Simulation summary

near-interface Si dangling bond backed by three Si, HfSiO4 on Si(001), 0.5 Å into the Si from interface 2, the lower (001) face of Si against HfSiO4, total charge 0, reaction: Si-H + HF → Si-F + H2 by r2SCAN+rVV10 (remark: one path at one site in one model; not checked against measurements) => energy of the initial state relative to the neutral passivated site alone and HF in the gas -0.48 eV, energy of the transition state relative to the neutral passivated site alone and HF in the gas 0.96 eV, energy of the final state relative to the neutral passivated site alone and HF in the gas -0.98 eV, reaction energy from separated reactants to separated products -1.02 eV